Simulation summary

- hexagonal InRhZr [P-62m]: DFT-r2SCAN r2SCAN resistivity of a square wire of width 8 nm at room temperature 94.7 micro-ohm cm
- hexagonal sodium titanium disulfide (NaTiS2) [P63/mmc]: DFT-r2SCAN plasma frequency along the a axis 2.07 eV, plasma frequency along the b axis 2.07 eV, plasma energy along the c direction 0.06 eV
- Ni3Pt13 [Amm2]: Meep, on r2SCAN polarization extinction ratio (PER) of the wire grid at 365 nm 25.8 dB, TM transmittance of the wire-grid polarizer at 365 nm 70 %
- BiNbO4 [P2/c]: r2SCAN with the gap of HSE06, with independent particles n_max at 450 nm 2.86
- trigonal AlGa2Pt2(02-21) surface [P3m1]: DFT-r2SCAN γ_surf 1.18 J/m2
- hexagonal BiMg3N [P63/mmc]: DFT-r2SCAN (remark: the magnetic order is undecided) net magnetization 0.01 μB per atom
- tetragonal BiSnAg2CaLi [P-4m2]: DFT-r2SCAN formation energy -0.32 eV per atom
- wurtzite ZnS [P63mc], gap: G0W0, wavelength: 193, thickness: 500: r2SCAN with independent particles and G0W0's gap, where absorption reaches 1 per μm E(α = 1 μm⁻¹) 3.71 eV